An O atom (bonded to 2 Ga and 1 Zn; 2.93 Å from the defect) at interstitial H (charge -1; as H on metal; nearest metals Ga at 1.6 Å, In at 2.3 Å, Zn at 2.7 Å, Ga at 3.0 Å and Ga at 3.0 Å) in amorphous InGaZnO4 of low density (4.75 g/cm³) was studied in LAK on r²SCAN geometries (remark: such values missed their lab check; a learned potential made the glass; usually not the lowest form at this charge; includes a lasting rearrangement of the glass), where its ¹⁷O quadrupolar coupling constant C_Q equals -5.27 MHz.
Within r²SCAN, an O atom (bonded to 4 Zn; 3.78 Å from the defect) at interstitial H (charge -1; as a hydroxyl; nearest metals In at 2.3 Å, Zn at 2.4 Å, Zn at 2.6 Å, In at 2.7 Å and Zn at 2.7 Å) in amorphous indium zinc oxide with an atomic In:Zn ratio of 1:3 (remark: such values missed their lab check; a learned potential made the glass; it may ionize in a larger cell; metals trap two of the electrons, and in HSE06 such forms are almost never as stable as charge +1) is found to have a ¹⁷O quadrupolar coupling constant C_Q of 5.56 MHz and an EFG tensor asymmetry of 0.12.